DFT results

GLLB-SC run on orthorhombic ZnCd2S2Se (Imm2) finished: calculated minimum vertical band gap = 2.202 eV
hybrid DFT (HSE06) run on CaHOBr (P63mc) finished: calculated minimum vertical band gap = 5.802 eV, directionally averaged hole effective mass (harmonic mean) = 1.028 m_0
revM11 run on rhombohedral ordered BeZnS0.5Te1.5 (R3m), shear strain of +1.12% between the [11-20] and [0001] directions finished: calculated minimum vertical band gap = 6.835 eV
hybrid DFT (HSE06) run on rhombohedral ordered Cd0.75Zn0.25S0.5Te0.5 (R3m) finished: calculated minimum vertical band gap = 0.956 eV